[HSEsol] monoclinic BiInSb2Se6 (Cm): conduction-band effective mass = 0.22 m_e
[GGA-PBEsol] B2 IrAl, Li dopant on an Al site, 1/16 substitution: density of states within about 0.4 eV of the Fermi energy = 0.128 states/eV per atom
[LDA] Hf3TiS5Se3, neutral Se vacancy (site 3 of 3) in a sheet, supercell size: 36 atoms (remark: doubtful: the moment doesn't fit the electron count, so bands are partly filled on this k-mesh): total magnetic moment per cell = 0.514 μB, largest atomic spin magnetic moment = 0.116 μB
[r²SCAN] tetragonal YGaAl6N8 (P-42m), neutral N vacancy (next to 3 Al and 1 Y), supercell size: 32 atoms (remark: doubtful): total magnetic moment per cell = 1 μB